First-principles data

compound; space group; case; functional; remark; result
bare MgO (100) substrate; -; "surface O atom (bonded to 5 Mg, and to Ga of the adsorbate; 0.2 Å above the adsorbate-free surface's top heavy atom) beside intact adsorbed GaEt3, coverage 0.71 per nm²"; r²SCAN+rVV10; -; "shortest bond length O-Mg 2.15 Å; longest bond length O-Mg 2.33 Å; bond length O-Ga (to the adsorbate) 2.06 Å"
bare Ta(110); -; "surface Ta atom (bonded to H and 10 Ta, and to C and Pt of the adsorbate; 0.2 Å above the adsorbate-free surface's top heavy atom) beside reacted Pt(MeCp)Me3 (split into C8H13Pt (on Ta) and CH3 (on Ta)), coverage 0.81 per nm²"; r²SCAN+rVV10; other products may be lower; "bond length Ta-H 2.29 Å; shortest bond length Ta-Ta 2.84 Å; longest bond length Ta-Ta 3.38 Å; bond length Ta-C (to the adsorbate) 2.49 Å; bond length Ta-Pt (to the adsorbate) 2.85 Å"
monoclinic (P21/c) ZrO2 with La on 3.12% of the cation sites and V on 3.12% of the cation sites; -; stress-free, one quasi-random Zr30LaVO64 cell; r²SCAN+rVV10; -; "density 5.773 g/cm³; effective polar phonon frequency 330 cm-1"
HfZrO4; Pc; F on O's site next to F on O's site, polar orthorhombic phase, Hf and Zr in alternate (001) planes, charge -1, spin 1/2, on the O site with 1 Hf and 2 Zr at a mean 2.11 Å and the O site with 1 Hf and 2 Zr at a mean 2.11 Å, about C1 symmetry, nucleus: F with 1 Hf at 2.19 Å, 2 Zr at 2.20 to 2.34 Å and 1 O at 2.49 Å, part of the defect, 2.2 Å from the atom with the most spin; r²SCAN on HSE06 geometries; this charge is never the stable one; net spin on the atom (in its Voronoi cell) 0.054 electrons
aqueous Ta-O scission with H3PO4 as the etching species (TaO(OH)2-OTaO(OH)2 cluster for Ta2O5); -; 6 further explicit waters, etchant at 1 mol/L, an alternative to the lowest path found, a path on which the metal first binds the new group; LC-ωPBE-D3(BJ)/SMD//B3LYP-D4; "this method missed its lab check; the metal has fewer neighbors than in many solids, so may react far more easily than its film; the metal may hold too few waters; ωB97M-V's barriers on metals are below measured ones; forms with a further bridge, which can be much lower, were left out"; Gibbs energy barrier at 25 °C (largest rise from the reactants or any minimum reached first) 73.3 kJ/mol
the reaction CH3CH2I* → CH2CH2I* + H* on Ru(0001) precovered with 5.9 Cl per nm²; -; 1.02 nm² cell; rev-vdW-DF2; "this method missed its lab check on clean surfaces' barriers; the barrier may be too high, as the path starts above the reactants' lowest state; the clean surface's value is doubtful"; energy of the transition state less that on the clean surface, both relative to the gas 1.28 eV
silylation channel of the gas-phase Co(CH2CHCH2)(CO)3 + SiHCl3 reaction leading to Co(SiCl3)(CO)3 + CH3CHCH2; -; -; ωB97X-D3(BJ); -; "H-C distance (new bond in the second product) 1.10 Å; H-C Mayer bond order (new bond in the second product) 0.96"
amorphous oxide with a metal composition of In:Ga:Zn = 3:1:1; -; Ga atom (bonded to 4 O at 1.83 to 1.99 Å), defect-free, quenched sample 7; LAK on r²SCAN geometries; "such values missed their lab check; a learned potential made the glass"; quadrupole coupling C_Q of ⁷¹Ga 20.8 MHz
amorphous hydrogenated silicon with 10 at.% hydrogen content (simulated as H12Si108); -; reaction Si-H + NH3 → Si-NH2 + H2 of one molecule with one Si-H bond, at one 1.5 Å bond picked for a low transition state, with the attacked Si bonded to H at 1.50, Si at 2.35, Si at 2.36 and Si at 2.38 Å, and the leaving H to 1 Si; r²SCAN+rVV10; "this method missed its lab check on reaction energies; a learned potential made the glass; some cells of the glass have a lower form"; reaction energy (from the free gas and the empty glass, with the by-product removed to the gas, negative if favourable) -0.41 eV
amorphous HfO2 with 6.7 OH per nm², then modified (added HCl: 0.8 per nm²); -; recoil ejection of H2O from the surface, kick along the outward normal to the group H2O as a whole, which has 1 O-Hf bond to the surface and whose O lies 0.73 Å below the highest atom, 1.19 nm² cell at 0 K; r2SCAN meta-GGA; a learned potential made the glass; "length of its O-Hf bond to the surface (before the kick) 2.19 Å; mean O-H bond length within the group (before the kick) 1.01 Å; total Bader charge of the group (before the kick) 0.02 e; Bader charge of the kicked O (before the kick) -1.31 e; mean Bader charge of the Hf bonded to it (before the kick) 2.63 e"
interstitial Co in amorphous Y2Si2O7; -; charge +3, Fermi level at mid-gap, mean over cells' lowest sites; DD-PBE0 on r²SCAN geometries; "not checked against measurements; a learned potential made the glass"; solution energy (against a free Co atom) -1.32 eV
rutile tin dioxide; -; phosphorus incorporated on the oxygen sublattice (P_O), with the pure elements as reservoirs; rev-vdW-DF2 with HSE06 band edges; "an unsure finite-size correction; not checked against measurements"; "formation energy with Fermi level in mid gap 1.89 eV; most stable charge with Fermi level in mid gap 5 e"
C-type scandium oxide; -; vacancy-mediated fluorine diffusion on the oxygen sublattice, path: the lowest for long-range travel, charge +3; r2SCAN meta-GGA; "the pair may not be bound; a rival form or path lies close; not checked against measurements"; "migration volume (positive if pressure raises the barrier) 3.5 Å³; slope of the migration barrier with tensile biaxial strain in the (001) plane (minimum over orientations) -86 meV/%; slope of the migration barrier with tensile biaxial strain in the (001) plane (maximum over orientations) -14 meV/%; slope of the migration barrier with tensile strain under uniaxial stress along [110] (minimum over orientations) -49 meV/%; slope of the migration barrier with tensile strain under uniaxial stress along [110] (maximum over orientations) 20 meV/%"
cubic tantalum nitride; Fm-3m, no. 225; free-standing (100) slab, 0.44 nm thick,, 2 atomic layers; r2SCAN meta-GGA; not checked against measurements; "excess energy over the bulk crystal (0 K) 0.310 eV/atom; excess energy per nominal surface area (0 K) 1.03 J/m²"
silicon; -; defect pair of a substitutional carbon dopant and an interstitial sodium atom (C_Si–Na_i), net spin 0 μB at charge +1 and 1 μB at charge 0; DD-r²SCAN; "a lower electronic state was found; one charge is never the lowest (negative U); the pair isn't bound at some charges; such values missed their lab check"; relaxation energy (charge +1, from the geometry of charge 0) 1.00 eV
the third transition state in the aqueous cleavage of the Si-N bond of SiF3-NHCH3 (a cluster model of SiCN) by HF; -; "3 further explicit waters, etchant at 1 mol/L, associative path; at this point: Si-O forms"; ωB97M-V/SMD//B3LYP-D4; -; "Si-N Wiberg bond order (bond to the leaving group) 0.48; intrinsic atomic orbital charge on the central Si 2.05 e; intrinsic atomic orbital charge on the leaving N -0.64 e; Si-O Wiberg bond order (forming bond) 0.05"